DFT results

## ZrSiO4 [No. 141], yttrium incorporated on the zirconium sublattice, charge 0, spin 1/2, about C1 symmetry, nucleus: Y with 8 O at 2.22 to 2.39 Å, part of the defect, 4.83 Å from the atom with the most spin
PBEsol on HSE06 geometries results
remark: the defect's images may have set the spin's place
atomic spin population (Voronoi partitioning): 0.002 electrons

## (111) surface of aluminum, initially bare, with 4.8 bromine atoms added per square nanometer, recoil ejection of AlBr2 from the surface, kick along the outward normal to the group AlBr2 as a whole, which has 1 Al-Al and 1 Al-Br bonds to the surface and whose Al lies 0.98 Å below the highest atom, 0.83 nm² cell at 0 K, one trajectory after a recoil of 4.764 eV, the departing fragment being the kicked atoms with any ligands that hung on them, less any that have broken away
r2SCAN molecular dynamics results
height gained by the departing fragment at t = 23.44 fs: 0.51 Å
height gained by the departing fragment at t = 50.71 fs: 1.07 Å
height gained by the departing fragment at t = 77.98 fs: 1.57 Å
height gained by the departing fragment at t = 105.25 fs: 2.00 Å
height gained by the departing fragment at t = 144.21 fs: 2.51 Å
height gained by the departing fragment at t = 194.86 fs: 3.03 Å

## α-Al2O3 [No. 167], magnesium incorporated on the aluminum sublattice adjacent to gallium incorporated on the aluminum sublattice, charge -1, atom: O with 2 Al at 1.80 to 1.88 Å, 1 Mg at 1.95 Å and 1 Ga at 2.00 Å, 1.9 Å from the defect
r²SCAN results
net Bader charge on O in the ground state: -1.58 e
Bader charge difference Δq of O (defective minus pristine crystal): 0.10 e

## one zinc atom on free-standing monolayer 1H-MoSe2 with oxygen in place of one selenium of the upper face
HSE06+rVV10 on r2SCAN+rVV10 geometries results
remark: the same calculation in r2SCAN+rVV10 missed its lab check
E_ads at the most favorable site, referenced to the isolated atom, positive for binding: 0.44 eV
energy of the transition state for crossing the sheet, with the free atom as zero: 2.83 eV
energy at the most stable site relative to an adatom on the pristine sheet: -0.21 eV
energy change from an adatom on the pristine sheet to the transition state for crossing the sheet: 3.06 eV